Computed values

a mean-field microkinetic model on optB88-vdW//rev-vdW-DF2 (worse than guessing on published processes) gives thermal ALD of TiSi2 on Si-terminated C54-TiSi2(111) from TiBr4, then SiH2I2 (doses: 10 Pa for 2 s then 100 Pa for 10 s, with 5 s purges) (remark: this model missed its lab check; some by-products' volatility is assumed; saturation is unsure, as dense layers rebuild the surface; no growth of TiSi2; that may be false, as this functional puts deposition too far uphill) a net areal density of Si atoms added per cycle at 300 °C of -0.0051 atoms/nm².